Simulation summary

[HISS] an O vacancy with added 2 H near the interface of SiO2 on Si(001) (model 3), 1.8 Å into the amorphous SiO2 from interface 1 (remark: one site in one model; one charge is only metastable; the passivant doesn't stay bonded at the defect; its depth differs with its charge; the same calculation in HSE06 missed its lab check): thermodynamic charge-state transition energy (+2/0) from the top of the silicon valence band = -1.10 eV, thermodynamic charge-state transition energy (+1/0) from the top of the silicon valence band = -2.99 eV
[PBEsol] C diffusion along the Σ13 (510)[001] symmetric tilt grain boundary in fcc Cu (remark: the same calculation in r2SCAN missed its lab check): energy of the segregated solute minus that at its most stable site in bulk Cu = -0.99 eV
[LAK ΔSCF on r2SCAN geometries] amorphous In-Ga-Zn-O (In:Ga:Zn = 2:1:1), nearest metal to an H on metal at an O vacancy holding one H (charge +1) (remark: not checked against measurements; a learned potential made the glass; without the cell's charged background, about 0.2 eV higher per unit of positive charge; some sites include a lasting rearrangement of the glass): ΔEB(Zn 2p) relative to the Zn average in the defect-free film (minimum of 7 Zn sites) = 0.20 eV, shift in Zn 2p core-electron binding energy (ΔCEBE) from the Zn average of the film without defects, maximum of 7 zinc sites = 0.89 eV, Zn 2p core-level shift (CLS) from the mean Zn 2p binding energy of the defect-free film, averaged over the 4 sites with 3 O and 1 H nearest neighbours = 0.46 eV, Zn 2p core-level shift (CLS) from the mean Zn 2p binding energy of the defect-free film, averaged over the 3 sites with 4 O and 1 H nearest neighbours = 0.41 eV
[HSE06 ΔSCF] Al2O3-on-germanium system with (001) substrate orientation, Al atom (bonded to 5 O at 1.77 to 2.07 Å; 3.6 Å from the defect's centre; 4.4 Å into the amorphous Al2O3 from the interface) at an O vacancy (charge 0; 3.5 Å into the amorphous Al2O3 from the interface) in a stack (remark: atoms' shifts narrowly missed their lab check; one small model of the interface; the frozen core made Al's shifts 12% off in test molecules): Al 2p chemical shift relative to the same atom in the absence of the defect = 0.14 eV
[HSE06 on r2SCAN geometries] amorphous In-Ga-Zn-O (In:Ga:Zn = 2:1:2), Ga atom (bonded to 5 O; to 4 O without the defect; 3.13 Å from the defect) at interstitial H (charge +1; as a hydroxyl; nearest metals Zn at 2.4 Å, Zn at 2.5 Å, Zn at 2.5 Å, In at 2.6 Å and In at 3.0 Å) (remark: such values missed their lab check; a learned potential made the glass; includes a lasting rearrangement of the glass): ⁷¹Ga quadrupole coupling constant (C_Q) = -23.0 MHz
[r2SCAN-D4/SMD//B3LYP-D4 with no outer waters] the aqueous conversion of [CrF3(H2O)2]⁻ (square pyramidal, quintet) to [CrF3(H2O)]⁻ (square planar, quintet), balanced by liquid water (remark: not checked against measurements): standard Gibbs energy change (ΔG°, 25 °C) = -7.0 kJ mol⁻¹
[rev-vdW-DF2] NiCl2/NiAl(110) adsorption system (Al/Ni-terminated, 7.5 CH3/nm² preadsorbed), supercell area of 0.94 nm² (remark: the layer rearranges into a higher form than its reference, and a lower one may exist; the layer has a lower arrangement that the search missed): closest Ni(ads)–Al(surf) contact = 2.35 Å, shortest nickel-nickel bond from adsorbate to surface = 2.43 Å, closest Cl(ads)–Al(surf) contact = 2.46 Å, closest Cl(ads)–Ni(surf) contact = 2.42 Å, max. Ni-Cl bond length (adsorbate) = 2.14 Å
[r2SCAN+rVV10] amorphous silicon oxycarbide with 9% C and no H (modelled as Si42C10O64), reaction Si-O + CH3OH → Si-OCH3 + H-O of one molecule with one Si-O bond, at one 1.68 Å bond picked for a low product, with the attacked Si bonded to 3 O and 1 C, and the leaving O to 2 Si at an angle of 125° to the bond (remark: not checked against measurements; the glass is a bond-switching model): E(pre-reaction complex) − E(empty glass) − E(free molecule) = -0.65 eV
[HSE06 on r2SCAN geometries] amorphous In-Ga-Zn-O (In:Ga:Zn = 3:1:1), Ga atom (bonded to 4 O; 3.69 Å from the defect) at an O vacancy (charge 0; the missing O was bonded to 3 In; nearest metals In at 1.7 Å, In at 1.9 Å, In at 2.0 Å, In at 3.6 Å and Zn at 3.7 Å) (remark: such values missed their lab check; a learned potential made the glass; the sign means little, as η is near 1): ⁷¹Ga quadrupole coupling constant (C_Q) = 23.6 MHz
[binary-encounter-Bethe (BEB) theory on G0W0 levels//ωB97X-D3(BJ)] gaseous CHClBr2, name: dibromochloromethane (remark: this method missed its lab check): peak total electron-impact ionisation cross-section = 14.0 Å²
[PBEsol ΔSCF on r2SCAN geometries] hexagonal La2O3 in P-3m1, Al on La's site next to Zr on La's site, charge +1, atom: Al with 4 O at 1.77 to 1.81 Å, part of the defect (remark: such values missed their lab check, which had only other elements): Al 2p core-level binding energy shift relative to substitutional Al on the La site in charge state 0 = 0.02 eV
[r²SCAN] an extra C atom in amorphous Ru80P20, in one cell, at the most stable site, with nearby atoms Ru 2.00, Ru 2.01, Ru 2.02, Ru 2.08, Ru 2.10, Ru 2.24 Å away (remark: a learned potential made the glass): C vibrational frequency (frozen host, lowest of three modes) = 482 cm⁻¹, C vibrational frequency (host atoms fixed, middle of three modes) = 553 cm⁻¹, C vibrational frequency (frozen host, highest of three modes) = 565 cm⁻¹